At the r2SCAN meta-GGA level, BaF6Zn2 (P-31m) shows a volumetric mass density of 4.57 g/cm³, a signed distance to the hull of all other phases (positive above) of 24 meV per atom and a crystal binding energy relative to isolated atoms of 4.26 eV per atom. At the r²SCAN+D4 level, ClMoS3 (C2) shows a volumetric mass density of 3.67 g/cm³ and a signed distance to the hull of all other phases (positive above) of 172 meV per atom. At the r²SCAN+rVV10 level, strontium hydrogen selenite (P-1) shows a volumetric mass density of 3.87 g/cm³, a signed distance to the hull of all other phases (positive above) of -1 meV per atom and a crystal binding energy relative to isolated atoms of 4.12 eV per atom. According to GGA-PBE, LaY3 (Pm-3m) has a volumetric mass density of 4.99 g/cm³, a signed distance to the hull of all other phases (positive above) of 33 meV per atom, a crystal binding energy relative to isolated atoms of 4.17 eV per atom and a N(E_F) of 1.87 per eV per atom. According to r²SCAN+rVV10, CuI3O2Y2 (Pm) has a volumetric mass density of 5.44 g/cm³, a signed distance to the hull of all other phases (positive above) of 45 meV per atom and a crystal binding energy relative to isolated atoms of 5.15 eV per atom. According to r2SCAN meta-GGA, Al3C3Sc (P63/mmc) has a volumetric mass density of 3.32 g/cm³, a signed distance to the hull of all other phases (positive above) of -83 meV per atom and a crystal binding energy relative to isolated atoms of 5.87 eV per atom. At the r2SCAN meta-GGA level, GeSnY (Cmcm) shows a volumetric mass density of 6.50 g/cm³, a signed distance to the hull of all other phases (positive above) of -11 meV per atom, a crystal binding energy relative to isolated atoms of 4.43 eV per atom and a N(E_F) of 0.40 per eV per atom. At the GGA-PBE level, B1 thorium monoarsenide shows a volumetric mass density of 9.39 g/cm³, a crystal binding energy relative to isolated atoms of 6.02 eV per atom and a N(E_F) of 0.70 per eV per atom. According to r2SCAN meta-GGA, CaN2Zn2 (P-3m1) has a volumetric mass density of 5.39 g/cm³, a signed distance to the hull of all other phases (positive above) of -95 meV per atom and a crystal binding energy relative to isolated atoms of 3.47 eV per atom. According to r²SCAN+rVV10, F14PdSb2 (P-1) has a volumetric mass density of 4.08 g/cm³, a signed distance to the hull of all other phases (positive above) of 58 meV per atom and a crystal binding energy relative to isolated atoms of 3.39 eV per atom. At the GGA-PBEsol level, Ni2Si2Sm (I4/mmm) shows a volumetric mass density of 7.19 g/cm³ and a N(E_F) of 0.63 per eV per atom. At the r²SCAN+rVV10 level, BrGaSe3Zn2 (P1) shows a volumetric mass density of 5.03 g/cm³, a signed distance to the hull of all other phases (positive above) of 19 meV per atom and a crystal binding energy relative to isolated atoms of 3.10 eV per atom. According to r²SCAN+rVV10, molybdenum trisulfide (P21/m) (nonmagnetic calculation) has a volumetric mass density of 4.07 g/cm³, a crystal binding energy relative to isolated atoms of 4.24 eV per atom and a N(E_F) of 0.618 per eV per atom. At the r2SCAN meta-GGA level, As2CaF13Ta (P1) shows a volumetric mass density of 3.65 g/cm³, a signed distance to the hull of all other phases (positive above) of 60 meV per atom and a crystal binding energy relative to isolated atoms of 4.62 eV per atom. According to r2SCAN meta-GGA, Ca3In2Ni7 (R3m) has a volumetric mass density of 6.67 g/cm³, a crystal binding energy relative to isolated atoms of 3.80 eV per atom and a N(E_F) of 0.492 per eV per atom. According to r²SCAN+rVV10, CdI3Pb (P-31m) has a volumetric mass density of 5.72 g/cm³, a signed distance to the hull of all other phases (positive above) of 110 meV per atom and a crystal binding energy relative to isolated atoms of 2.30 eV per atom. According to GGA-PBEsol, L12 TiPt3 (Pm-3m) has a volumetric mass density of 17.73 g/cm³ and a N(E_F) of 0.27 per eV per atom. According to r²SCAN+rVV10, LuBiCl6 (R-3) has a volumetric mass density of 4.56 g/cm³, a signed distance to the hull of all other phases (positive above) of 20 meV per atom and a crystal binding energy relative to isolated atoms of 3.78 eV per atom. According to BEEF-vdW, Mg3ZnTe4 (P-43m) has a volumetric mass density of 3.76 g/cm³. According to r2SCAN meta-GGA, HfInS2 (R-3m) has a volumetric mass density of 6.04 g/cm³, a signed distance to the hull of all other phases (positive above) of 49 meV per atom, a crystal binding energy relative to isolated atoms of 4.97 eV per atom and a N(E_F) of 0.40 per eV per atom. According to r2SCAN meta-GGA, PPtTb (P-6m2) has a volumetric mass density of 11.17 g/cm³, a signed distance to the hull of all other phases (positive above) of -77 meV per atom and a N(E_F) of 0.37 per eV per atom. According to r²SCAN+rVV10, indium oxyfluoride (R-3m) has a volumetric mass density of 7.09 g/cm³ and a crystal binding energy relative to isolated atoms of 4.42 eV per atom. When InOF (Fddd) is measured, the density is 6.6 g/cm³. According to r2SCAN meta-GGA, TaNiGe (Pnma) has a volumetric mass density of 12.37 g/cm³, a signed distance to the hull of all other phases (positive above) of -85 meV per atom, a crystal binding energy relative to isolated atoms of 5.95 eV per atom and a N(E_F) of 0.45 per eV per atom. According to r²SCAN+rVV10, CsKS3 (Cmc21) has a volumetric mass density of 3.00 g/cm³, a signed distance to the hull of all other phases (positive above) of -1 meV per atom and a crystal binding energy relative to isolated atoms of 3.17 eV per atom. According to r2SCAN meta-GGA, BHfHg (P-3m1) has a volumetric mass density of 13.80 g/cm³, a signed distance to the hull of all other phases (positive above) of -1 meV per atom, a crystal binding energy relative to isolated atoms of 4.92 eV per atom and a N(E_F) of 0.19 per eV per atom. At the r2SCAN meta-GGA level, AlHF2 (C2/c) shows a volumetric mass density of 2.68 g/cm³, a signed distance to the hull of all other phases (positive above) of 31 meV per atom and a crystal binding energy relative to isolated atoms of 4.49 eV per atom. According to r2SCAN meta-GGA, Ga5Hf3Ir (P-62m) has a volumetric mass density of 11.74 g/cm³, a signed distance to the hull of all other phases (positive above) of 17 meV per atom, a crystal binding energy relative to isolated atoms of 5.13 eV per atom and a N(E_F) of 0.31 per eV per atom. According to r2SCAN meta-GGA, A15 AlMo3 (Pm-3n) has a volumetric mass density of 8.64 g/cm³, a signed distance to the hull of all other phases (positive above) of -128 meV per atom, a crystal binding energy relative to isolated atoms of 5.38 eV per atom and a N(E_F) of 0.43 per eV per atom. In the lab, AlMo3 (Pm-3n) shows a density of 8.619 g/cm³ (X-ray). According to r2SCAN meta-GGA, α-UO3 (P-3m1) has a volumetric mass density of 9.29 g/cm³, a signed distance to the hull of all other phases (positive above) of 66 meV per atom and a crystal binding energy relative to isolated atoms of 6.67 eV per atom. In experiments on it, the density is 8.34 g/cm³ (UO3(I), hexagonal, calculated from X-ray cell, X-ray diffraction). According to r²SCAN+rVV10, InSe16Sm7Tl8 (R-3m) has a volumetric mass density of 7.17 g/cm³ and a signed distance to the hull of all other phases (positive above) of 16 meV per atom. At the r2SCAN meta-GGA level, Mo5Sn (Cmcm) (nonmagnetic calculation) shows a volumetric mass density of 9.64 g/cm³, a crystal binding energy relative to isolated atoms of 5.16 eV per atom and a N(E_F) of 0.537 per eV per atom. At the r²SCAN+rVV10 level, Sb2SnTe4 (R-3m) shows a volumetric mass density of 6.37 g/cm³, a signed distance to the hull of all other phases (positive above) of 0 meV per atom and a crystal binding energy relative to isolated atoms of 2.90 eV per atom. Experimentally, it has a density of 6.493 g/cm³ (trigonal, calculated from lattice parameters).